Task: estimate the B3LYP-D4/C-PCM result for the first transition state in the aqueous oxidation of the Si-H bond of Si(SiH3)2F-H (a cluster model of silicon) by peracetic acid (3 further explicit waters, etchant at 1 mol/L, multistep oxidation; at this point: Si-O forms and 2 H transfers).
Answer: Si(central)–H(leaving) bond length 1.490 angstrom, imaginary frequency magnitude 506 cm^-1, forming Si–O bond distance 1.979 angstrom and bond angle between the attacking and departing groups 78 degrees

Task: estimate the ωB97X-D3(BJ) result for the transition state for the gas-phase ligand-exchange reaction AlH(CH3)2 + SiH2I2 → Al(CH3)2I + SiH3I (on the S = 0 spin surface).
Answer: forming Si–H bond length 1.62 angstrom and MBO of the forming Si–H bond 0.54

Q: What does B3LYP-D4/C-PCM give for the intermediate in the aqueous cleavage of the Si-H bond of SiH(SiH3)2-H (a cluster model of silicon) by NH2O⁻ (3 further explicit waters, etchant at 1 mol/L, associative path; at this point: adduct)?
A: The Si(central)–H(leaving) bond length is 1.501 angstrom, the Si–O bond distance (new bond) is 1.950 angstrom and the bond angle between the newly attached and departing groups is 87 degrees.

Task: estimate the B3LYP-D4/C-PCM result for the intermediate in the aqueous oxidation of the Si-H bond of Si-H at a corner of a ten-atom cage cut from silicon and capped with H, as on a (111) face (a cluster model of silicon) by H2O2 (3 further explicit waters, etchant at 1 mol/L, multistep oxidation; at this point: adduct).
Answer: Si(central)–H(leaving) bond length 1.499 angstrom, Si–O bond distance (new bond) 2.012 angstrom and bond angle between the newly attached and departing groups 85 degrees

Q: What does B3LYP-D4/C-PCM give for the first transition state in the aqueous cleavage of the Si-H bond of Si(SiH3)3-H (a cluster model of silicon) by water (helped by NH3) (3 further explicit waters, etchant at 1 mol/L, associative path; at this point: Si-O forms and H transfer)?
A: The Si(central)–H(leaving) bond length is 1.488 angstrom, the imaginary frequency magnitude is 99 cm^-1, the forming Si–O bond distance is 2.139 angstrom and the bond angle between the attacking and departing groups is 81 degrees.

Task: estimate the ωB97X-D3(BJ) result for the gas-phase ligand exchange SiH3N(CH3)2 + SiH3N(CH3)2 → SiH2(N(CH3)2)2 + SiH4.
Answer: Si-H distance (reacting bond in the reactant) 1.49 Å, Si-H Mayer bond order (reacting bond in the reactant) 0.95, Si-N distance (reacting bond in the reactant) 1.72 Å, Si-N Mayer bond order (reacting bond in the reactant) 1.11 and Hirshfeld charge on the Si in the reactant 0.34 e

Task: estimate the PBE0-D3(BJ) result for gaseous Si3H8.
Answer: Si-H interatomic distance 1.49 angstrom and Si-Si distance 2.34 Å

Task: estimate the B3LYP-D4/C-PCM result for the intermediate in the aqueous cleavage of the Si-H bond of SiH2F-H by OH⁻ (3 further explicit waters, etchant at 1 mol/L, associative path; at this point: adduct).
Answer: Si(central)–H(leaving) bond length 1.493 angstrom, Si–O bond distance (new bond) 1.850 angstrom and bond angle between the newly attached and departing groups 92 degrees

Q: What does PBE0-D3(BJ) give for gaseous SiH4?
A: The Si-H interatomic distance is 1.48 angstrom.

Q: What does ωB97X-D3(BJ) give for the gas-phase ligand exchange SiH3N(CH3)2 + AlH3 → SiH4 + AlH2(N(CH3)2)?
A: The interatomic distance R(Si-H) of the newly created bond in the first product is 1.48 angstrom, the Mayer bond order of the new Si-H bond in the first product is 0.96, the charge on Si in the first product from Hirshfeld population analysis is 0.29 e, the Al-N distance (new bond, second product) is 1.77 angstrom, the Mayer bond order of the second product's new aluminum–nitrogen bond is 1.20 and the Hirshfeld charge at the Al center of the second product is 0.49 e.

Task: estimate the B3LYP-D4/C-PCM result for the intermediate in the aqueous oxidation of the Si-H bond of Si(OSiH3)3-H (a cluster model of silicon's native oxide) by H2O2 with HCl (3 further explicit waters, etchant at 1 mol/L, its parts already together, multistep oxidation; at this point: adduct).
Answer: Si(central)–H(leaving) bond length 1.484 angstrom

Task: estimate the B3LYP-D4/C-PCM result for the second intermediate in the aqueous oxidation of the Si-H bond of Si(OH)3-H by peracetic acid (3 further explicit waters, etchant at 1 mol/L, multistep oxidation; at this point: adduct).
Answer: Si(central)–H(leaving) bond length 1.478 angstrom

Task: estimate the B3LYP-D4/C-PCM result for the intermediate in the aqueous cleavage of the Si-H bond of Si(OH)2F-H by HF2⁻ (3 further explicit waters, etchant at 1 mol/L, associative path; at this point: adduct).
Answer: Si(central)–H(leaving) bond length 1.478 angstrom

Task: estimate the B3LYP-D4/C-PCM result for the first transition state in the aqueous cleavage of the Si-H bond of Si(SiH3)(CH3)(OH)-H (a cluster model of silicon with carbon) by HF2⁻ (3 further explicit waters, etchant at 1 mol/L, associative path; at this point: Si-F forms and 2 H transfers).
Answer: Si(central)–H(leaving) bond length 1.478 angstrom, imaginary frequency magnitude 65 cm^-1, forming Si–F bond distance 2.371 angstrom and bond angle between the attacking and departing groups 77 degrees

Task: estimate the B3LYP-D4/C-PCM result for the transition state in the aqueous oxidation of the Si-H bond of Si(GeH3)(SiH3)2-H (a cluster model of SiGe) by H2O2 (3 further explicit waters, etchant at 1 mol/L, one-step oxidation; at this point: Si-O forms, H-O forms, Si-H breaks, O-O breaks and 4 H transfers).
Answer: Si(central)–H(leaving) bond length 1.643 angstrom, imaginary frequency magnitude 826 cm^-1, forming Si–O bond distance 2.874 angstrom and bond angle between the attacking and departing groups 8 degrees

Task: estimate the ωB97X-D3(BJ) result for the bimolecular oxidative-addition reaction between Rh(CH2CHCH2)(CO)2(g) and SiH2Cl2(g) producing RhH(CH2CHCH2)(SiHCl2)(CO)2(g) (remark: a species has a lower, rearranged form).
Answer: distance in the product between the formerly bonded Si and H atoms 2.32 angstrom, Mayer bond order of the broken Si-H bond in the product 0.12, Rh-Si distance in the product (new bond) 2.30 angstrom, Mayer's bond order for the new rhodium-silicon bond in the reaction product 0.87, Rh-H distance in the product (new bond) 1.58 angstrom and Mayer's bond order for the new rhodium-hydrogen bond in the reaction product 0.78

Q: What does ωB97X-D3(BJ) give for Si(CH3)3(N(CH3)2) + AlH3 → SiH(CH3)2(N(CH3)2) + AlH2(CH3) (gas phase, ligand exchange)?
A: The interatomic distance R(Si-H) of the newly created bond in the first product is 1.49 angstrom, the Mayer bond order of the new Si-H bond in the first product is 0.94, the charge on Si in the first product from Hirshfeld population analysis is 0.39 e, the Al-C distance (new bond, second product) is 1.95 angstrom, the Mayer bond order of the second product's new aluminum–carbon bond is 1.07 and the Hirshfeld charge at the Al center of the second product is 0.52 e.

Task: estimate the ωB97X-D3(BJ) result for an intermediate complex in the gas-phase oxidative addition reaction of RhCl(PF3)2 with SiH4 yielding RhH(SiH3)Cl(PF3)2 (singlet state, old and new bonds both present).
Answer: Si-H internuclear distance for the bond broken in going from reactants to products 1.80 angstrom, Mayer bond index of the Si-H bond that the reaction cleaves 0.37, separation of the rhodium and silicon atoms between which the reaction forms a bond 2.36 angstrom, Rh-Si Mayer bond order (bond formed by the reaction) 0.76, separation of the rhodium and hydrogen atoms between which the reaction forms a bond 1.63 angstrom and Rh-H Mayer bond order (bond formed by the reaction) 0.57

Q: What does B3LYP-D4/C-PCM give for the second transition state in the aqueous cleavage of the Si-H bond of Si(GeH3)3-H (a cluster model of SiGe) by HF2⁻ (3 further explicit waters, etchant at 1 mol/L, associative path; at this point: Si-H breaks and H transfer)?
A: The Si(central)–H(leaving) bond length is 1.869 angstrom and the imaginary frequency magnitude is 363 cm^-1.

Task: estimate the B3LYP-D4/C-PCM result for the second transition state in the aqueous oxidation of the Si-H bond of Si(SiH3)(NH2)(OH)-H (a cluster model of silicon with nitrogen) by peracetic acid (3 further explicit waters, etchant at 1 mol/L, multistep oxidation; at this point: H-O forms, Si-H breaks and O-O breaks).
Answer: Si(central)–H(leaving) bond length 1.582 angstrom and imaginary frequency magnitude 592 cm^-1

Q: What does B3LYP-D4/C-PCM give for the second transition state in the aqueous cleavage of the Si-H bond of Si(SiH3)F2-H (a cluster model of silicon) by OH⁻ (3 further explicit waters, etchant at 1 mol/L, associative path; at this point: Si-H breaks and 3 H transfers)?
A: The Si(central)–H(leaving) bond length is 2.057 angstrom and the imaginary frequency magnitude is 644 cm^-1.

Q: What does ωB97X-D3(BJ) give for the transition state of the gas-phase reaction MoOCl4 + SiH(OSiH3)3 → MoH(OSi(OSiH3)3)Cl4 (singlet path; second reactant: a molecular model of a hydride; surface modeled: silica)?
A: The breaking Si–H bond length is 1.77 angstrom, the Mayer bond order of the scissile silicon–hydrogen bond is 0.25, the forming Mo–H bond length is 1.68 angstrom, the MBO of the forming Mo–H bond is 0.61, the forming Si–O bond length is 2.11 angstrom and the MBO of the forming Si–O bond is 0.40.

Task: estimate the B3LYP-D4/C-PCM result for the second intermediate in the aqueous cleavage of the Si-H bond of SiF3-H by HF (3 further explicit waters, etchant at 1 mol/L, associative path; at this point: adduct).
Answer: Si(central)–H(leaving) bond length 1.482 angstrom, Si–O bond distance (new bond) 2.040 angstrom and bond angle between the newly attached and departing groups 85 degrees

Task: estimate the ωB97X-D3(BJ) result for the entrance-channel complex of the gas-phase SiH3N(CH3)2 + BCl3 → SiH2ClN(CH3)2 + BHCl2 exchange reaction (spin singlet).
Answer: Si-H internuclear distance for the bond broken in going from reactants to products 1.47 angstrom, Mayer bond index of the Si-H bond that the reaction cleaves 0.97, B-Cl internuclear distance for the bond broken in going from reactants to products 1.85 angstrom, Mayer bond index of the B-Cl bond that the reaction cleaves 1.09, separation of the silicon and chlorine atoms between which the reaction forms a bond 3.07 angstrom and Si-Cl Mayer bond order (bond formed by the reaction) 0.09